Calculations on Fe2CoSi in P4mm with DFT-r2SCAN yield an average Bader volume per Fe atom of 10.7 Å³, an average Bader volume per Co atom of 11.4 Å³ and an average Bader volume per Si atom of 11.0 Å³.

Calculations on Sr3Pd2P4 in C2/m with DFT-r2SCAN yield an average Bader volume per Sr atom of 18.2 Å³, an average Bader volume per Pd atom of 23.0 Å³ and an average Bader volume per P atom of 23.3 Å³.

Calculations on Ca5PtAg4 in P4/mmm with DFT-r2SCAN yield an average Bader volume per Ca atom of 14.5 Å³, an average Bader volume per Pt atom of 32.8 Å³ and an average Bader volume per Ag atom of 33.7 Å³.

With DFT-r2SCAN, we obtain for Sc5MgPt6 in Immm an average Bader volume per Sc atom of 9.9 Å³, an average Bader volume per Mg atom of 5.6 Å³ and an average Bader volume per Pt atom of 25.6 Å³.

With DFT-r2SCAN, we obtain for Ba6Y3Cu9O20 in P-1 an average Bader volume per Ba atom of 22.6 Å³, an average Bader volume per Y atom of 11.9 Å³, an average Bader volume per Cu atom of 11.4 Å³ and an average Bader volume per O atom of 12.5 Å³.

With r²SCAN+rVV10, we obtain for AuTeSe in P2/c an average Bader volume per Au atom of 22.4 Å³, an average Bader volume per Te atom of 27.7 Å³ and an average Bader volume per Se atom of 24.2 Å³.

With r²SCAN+rVV10, we obtain for KBaCuBr4 in P21/m an average Bader volume per K atom of 22.2 Å³, an average Bader volume per Ba atom of 27.0 Å³, an average Bader volume per Cu atom of 15.2 Å³ and an average Bader volume per Br atom of 38.2 Å³.

With DFT-r2SCAN, we obtain for Ca3Mg2Cu4 in C2/m an average Bader volume per Ca atom of 16.1 Å³, an average Bader volume per Mg atom of 11.6 Å³ and an average Bader volume per Cu atom of 31.5 Å³.